Simulation summary

compound & symmetry & theory & E$_{form}$ [eV/atom] & experimental value \\
\hline
Ba3Bi2TeO9 & P-3c1 & r2SCANh & -2.1 & - \\
NaCl-type lanthanum nitride & - & PBE+D3 & -1.4 & formation enthalpy = -72 kcal/mol (NaCl type) \\